Formula & Symmetry & Method & R at λ = 450 nm [%] & R at λ = 550 nm [%] & R at λ = 633 nm [%] & R at λ = 650 nm [%] \\
\hline
SrCa4Ir & Immm & r2SCAN & 39 & 53 & 58 & 60 \\
Sc5ZrPd6 & Immm & r2SCAN & 22 & 43 & 58 & 61 \\